r²SCAN predicts that CrS4SnZn (space group Imma) has a mean atoms-in-molecules (AIM) basin volume for Zn of 14.2 Å³, a mean atoms-in-molecules (AIM) basin volume for Cr of 10.1 Å³, a mean atoms-in-molecules (AIM) basin volume for Sn of 16.0 Å³ and a mean atoms-in-molecules (AIM) basin volume for S of 24.9 Å³.

r²SCAN gives CeO7Pa2 (space group R-3m) an energy separation ΔE to the next valence band of 0.32 eV.

r²SCAN predicts that AmScSe3 (space group Cmcm) has a size of the spin moment per americium atom with spin-orbit interaction included of 5.85 μ_B and a total spin moment (SOC included) of 5.87 μB per formula unit.

r²SCAN predicts that BaAmF5 (space group C2/c) has a formation energy from the elements of -4.1 eV atom⁻¹.

r2SCAN+rVV10 predicts that C10H14F6N2O4V2 (space group P-1) has a nearest-neighbour V–F distance of 1.89 Å.

HSE06 predicts that CrCs2LiO4 (space group Cc) has a calculated minimum direct band gap of 2.50 eV.

r2SCAN+rVV10 predicts that Ba6AgN2 (space group C2/m) has a bulk modulus B0 of 12 GPa.

r2SCAN+rVV10 gives C16H9CrMnO7 (space group P-1) an average volume per atom of 11 Å³ per atom.

r²SCAN gives Au3ZnGa2 (space group Pmmn) an optical reflectivity R at 450 nm of 69 %, an optical reflectivity R at 550 nm of 71 %, an optical reflectivity R at 633 nm of 68 % and an optical reflectivity R at 650 nm of 68 %.

r2SCAN+U gives CoF4Zn (space group C2/c) a nearest-neighbour Zn–F distance of 1.96 Å and a nearest-neighbour Co–F distance of 2.01 Å.

r2SCAN+rVV10 predicts that BaCuPuTe3 (space group Cmcm) has an average volume per atom of 32 Å³ per atom.

r²SCAN predicts that DyLi4S8Tm3 (space group R-3m) has an average Bader charge of Li of 0.91 e, an average Bader charge of Dy of 1.94 e, an average Bader charge of Tm of 1.97 e and an average Bader charge of S of -1.44 e.